First-principles data

## Li2TeS3 (space group P21/c), (001) surface, 11.5 Å film
LDA results
ionization potential: 5.51 eV

## RhPdBi4 (1 0 1) surface (space group P4/mmm), 7.7-Å-thick slab
r2SCAN results
mean distance to the nearest neighbour: 2.862 Å
distance between the film's outermost nuclei: 5.761 Å
shortest distance between two atoms: 2.843 Å